When planar-constrained hexagonal h-GaN with 16.7% of the cations replaced by Y (clamped to the wurtzite phase's (0001) plane at +2% biaxial strain, one quasi-random Ga40Y8N48 cell) is calculated with HSE06 on r2SCAN+rVV10 geometries (remark: not checked against measurements), the ΔE relative to the wurtzite film is 365.8 meV per formula unit.
We ran r²SCAN on planar-constrained hexagonal h-AlN with 16.7% of the cations replaced by Sc (clamped to the wurtzite phase's (0001) plane at 0% biaxial strain, one quasi-random Al40Sc8N48 cell) (remark: not checked against measurements) and found that its ΔE relative to the wurtzite film is 337.5 meV per formula unit.
We ran HSE06 on r2SCAN+rVV10 geometries on planar-constrained hexagonal h-GaN with 16.7% of the cations replaced by Lu (clamped to the wurtzite phase's (0001) plane at 0% biaxial strain, one quasi-random Ga40Lu8N48 cell) (remark: not checked against measurements) and found that its ΔE relative to the wurtzite film is 462.4 meV per formula unit.